First-principles data

formula & system & method & remark & adsorption-induced deformation energy of the surface [eV] & adsorbate deformation energy [eV] & interaction energy of the strained adsorbate and surface in the distortion/interaction analysis [eV] & ΔE$_c$,nl on adsorption (nonlocal dispersion term) [eV] \\
\hline
Al2Me6 adsorbed on α-cristobalite SiO2(101) with 4.9 single silanols per nm² & non-dissociative adsorption, θ = 0.61 nm⁻² & r2SCAN+rVV10 & partly dissociated, with a bond stretched by over 18% & 0.57 & 1.27 & -2.56 & -0.39 \\